formula & symmetry & method & remark & SrMg$_{2}$SbBi–SrCd$_{2}$SbBi mixing energy (P3m1 endmembers as reference) [meV/atom] \\
\hline
SrMgCdSbBi & Cm, No. 8 & AM05 & doubtful: it includes the strain energy of another functional's geometry & -7.163 \\